Within revPBE, HfSSe (P3m1) is found to have a calculated E_g^dir of 1.661 eV.
The point defect Si(In) in Cu2InO4Sc (P2/m) (1 out of 4) was studied in MACE-MPA-0 (machine-learned potential), where its substitution energy E_sub equals -2.25 eV.
Within DFT-r2SCAN, a (110)-oriented surface of MoNi4V (C2/m) (7.4 Å thick film) (remark: doubtful: it includes the strain energy of another functional's geometry) is found to have a surface energy of 3.10 J/m2.
Within DFT-PBEsol, the point defect Sb(Te) (site 1 of 4) in HgS2Te2Zn3 (P3m1) (1 out of 12) is found to have a substitution energy E_sub of 1.20 eV.